Crystal & System & Functional & Remark & Result \\
\hline
freestanding ($\bar{1}$11)-oriented monoclinic ZrO$_2$ (P21/c) thin film with a thickness of 6 cation layers & unpassivated, 44 Å² cell containing 2 Gd_Zr and 1 oxygen vacancy, dopants in the second cation layer from the surface & LDA on r2SCAN+rVV10 geometries & not checked against measurements & doping reaction energy (reactant: bixbyite Gd$_2$O$_3$, by-product: monoclinic ZrO$_2$) 0.213 eV per Gd; doping-induced change in the vacuum level difference (dopant-side surface minus opposite surface) -0.08 eV \\
unsupported 6-cation-layer (100) slab cleaved from ferroelectric o-Hf$_{0.5}$Zr$_{0.5}$O$_2$ (Pca21) & polar axis c, Hf and Zr in alternate planes, 1×2 cell, bare, doped with 2 Gd for Hf and 1 O vacancy per 51 Å² cell, dopants in the outermost cation layer at the face with the lower vacuum level before doping & r2SCAN on r2SCAN+rVV10 geometries & not checked against measurements; the doped film is only metastable & doping reaction energy (reactant: bixbyite Gd$_2$O$_3$, by-product: monoclinic HfO$_2$) 0.115 eV per Gd; change with doping in E$_{vac}$(high) − E$_{vac}$(low), with high and low denoting the faces as ranked before doping 1.33 eV \\